amorphous SiO2 surface with 4.1 OH groups per nm², band of the bend of OH bonded to Si (mixed with the motion of the slab's own bonds; the higher in wavenumber of 2 such; one mode per cell) at the reacting site before the step O-H* + Si(nPr)Cl3 → O-Si(nPr)Cl2* + HCl, in-plane cell area of 1.5 nm² by rev-vdW-DF2 (remark: such values missed their lab check in r2SCAN+rVV10; one small patch, and a learned potential made the glass; less sure, as it couples to atoms that were held) -> vibrational frequency in the harmonic approximation 852 cm-1
W(110) covered by half a monolayer of O in 3-fold hollow sites with (2×1) periodicity, band of the rock of CH3 bonded to Si (mixed with the antisymmetric Si-C stretch of CH3 bonded to Si; the 2nd highest in wavenumber of 3 such; 2 modes per cell) at the reacting site after the step SiMe3(NMe2) → SiMe3* + NMe2*, in-plane cell area of 1.1 nm² by GGA-PBEsol (remark: such values missed their lab check in r2SCAN+rVV10; the product may have lower forms) -> intensity-weighted mean harmonic frequency 735 cm-1
β-Si3N4(0001) covered with NH2 (6.0 nm⁻²) and NH (6.0 nm⁻²), band of the rock of CH3 bonded to N (the lower in wavenumber of 2 such; 2 modes per cell) at the reacting site before the step N-Hf(NH2)(NEtMe)2* + NH3 → N-Hf(NH2)2(NEtMe)* + HNEtMe (earlier: Hf(NEtMe)4 binds at N-H and loses NEtMe as HNEtMe, then NH3 replaces the grafted group's NEtMe with NH2, releasing HNEtMe), in-plane cell area of 1.5 nm² by r2SCAN+rVV10 (remark: such values missed their lab check in r2SCAN+rVV10) -> intensity-weighted mean harmonic frequency 1118 cm-1, harmonic frequency with H replaced by D 869 cm-1
Si(100)-(2×1), with one H on each dimer atom, band of the O-C stretch of CH3 bonded to O (mixed with the C-C stretch of CH2 bonded to C and Si; 3 modes per cell) at the reacting site after the step Si-H* + Si(nPr)(OMe)3 → Si-Si(nPr)(OMe)2* + MeOH, 1.2 nm² cell by GGA-PBEsol (remark: the product may have lower forms) -> intensity-weighted mean harmonic frequency 1077 cm-1
polar orthorhombic HfO2 [Pca21], Si_{Hf}-C_{O} associate, charge -2, at a 4-fold site of O, C1 symmetry, local vibrational mode: the highest of 2, mainly a stretch of Si-C by r²SCAN (remark: its lab check passed, but had no case like this) -> vibrational frequency in the harmonic approximation 854 cm-1, wavenumber ν̃ in the harmonic approximation (Si-30 replacing Si-28 on the defect's Si site) 851 cm-1, harmonic vibrational wavenumber after ¹²C → ¹³C isotopic substitution of the defect's C 831 cm-1
bare ruthenium (0001) substrate, band of the in-plane vibration of H bonded to three Ru (the lower in wavenumber of 2 such; 3 modes per cell) at the reacting site after the step SiH3* → SiH2* + H* (earlier: SiH4 dissociates at its bond to H), in-plane cell area of 1.0 nm² by rev-vdW-DF2 (remark: such values missed their lab check in r2SCAN+rVV10; other bonds also changed, which the equation doesn't show; the product may have lower forms) -> intensity-weighted mean harmonic frequency 663 cm-1
cubic O3Y2 [Ia-3], H_{i}-V_{O} associate, charge -1, C1 symmetry, local vibrational mode: the highest of 3 by r²SCAN -> vibrational frequency in the harmonic approximation 1137 cm-1, harmonic vibrational frequency of the deuterated defect (H → D) 816 cm-1
theta-Al2O3, H_{i}-N_{O} associate, charge 0, at a 3-fold site of O, Cs symmetry, local vibrational mode: the highest of 2, mainly a stretch of N-H by HSE06 at r2SCAN's lattice -> vibrational frequency in the harmonic approximation 3586 cm-1
2H-Se2W, H_{i}-Mo_{W} associate, 2H polytype, at the measured lattice, charge +1, Cs symmetry, local vibrational mode: the 2nd highest of 3 found about its light atoms by GGA-PBEsol -> vibrational frequency in the harmonic approximation 1350 cm-1
hydroxylated monoclinic ZrO2(-111), with 4.5 bridging OH per nm², band of the Hf-Cl stretch of Cl bonded to Hf (one mode per cell) at the reacting site after the step O-HfCl3* + H2O → O-HfCl2(OH)* + HCl (earlier: HfCl4 binds at O-H and loses Cl as HCl), 1.3 nm² cell by r2SCAN+rVV10 (remark: such values missed their lab check in r2SCAN+rVV10; the product may have lower forms; less sure, as it couples to atoms that were held) -> vibrational frequency in the harmonic approximation 347 cm-1, harmonic frequency with H replaced by D 345 cm-1
zinc-blende GaAs [F-43m], C on As's site next to Ga on As's site, charge -1, Cs symmetry, local vibrational mode: the 3rd highest of 3 by RPBE at r2SCAN's lattice (remark: the structure may be metastable in r2SCAN; may depend on the cell's size and k-points) -> vibrational frequency in the harmonic approximation 556 cm-1
amorphous InGaZnO4 surface with 6.9 OH groups per nm², band of the antisymmetric C-H stretch of CH3 bonded to Al (4 modes per cell) at the reacting site before the step O-H* + O-AlMe2* → (O)2AlMe* + CH4 (earlier: AlMe3 monomer binds at O-H and loses Me as CH4), in-plane cell area of 1.2 nm² by r2SCAN+rVV10 (remark: such values missed their lab check in r2SCAN+rVV10; one small patch, and a learned potential made the glass; noisy force constants) -> intensity-weighted mean harmonic frequency 3060 cm-1, anharmonic frequency (Morse estimate) 2931 cm-1, harmonic frequency with H replaced by D 2260 cm-1